Calculated properties

ordered Zn₀.₇₅Hg₀.₂₅S₀.₇₅Te₀.₁₂₅Se₀.₁₂₅ (Imm2), +1.6% biaxial strain parallel to (001) by r2SCAN => mean atomic volume 22.8 A^3/atom
Sn₆Ge₅Si (P3m1), -2.4% biaxial strain parallel to (0001) by r2SCAN => mean atomic volume 27.6 A^3/atom
LaSiO (R3̄m) by r2SCAN => calculated minimum direct band gap 0.872 eV
Ce2HfO6 (P-3m1), -2% uniaxial strain along [0001] by LDA => mean atomic volume 11.9 A^3/atom
Hf₂ZrScNb₄ (Cmm2), Cmm2 ordering, 0% unlike pairs by HSE06 => density of states N(E) averaged over approximately EF ± 0.4 eV 1.131 states/eV per atom
Nb₂RuCu₃ (P6₃/mmc) by LDA => density of states N(E) averaged over approximately EF ± 0.4 eV 0.927 states/eV per atom
Ru₇Rh₂Ni (P3m1), -3% biaxial strain parallel to (0001) by HISS => calculated VBM–CBM gap 0.00 eV
Ag₂TlInS₄ (I4̄) by PET-OMat-S (machine-learned potential) => E_form -0.30 eV/atom
In₂CaGe (Fm3̄m) by vdW-DF-C09 => mean atomic volume 25.3 A^3/atom
NbMoTi₂O₈ (C222), -1.5% biaxial strain parallel to (001) by PET-OMat-S (machine-learned potential) => mean atomic volume 12.7 A^3/atom
Nb₂Ru₅ (R3̄m) by HSE06 => E_form 0.17 eV/atom
Ti₂TaSn (P4₂/mmc), +2% biaxial strain parallel to (001) by HSE06 => mean atomic volume 18.4 A^3/atom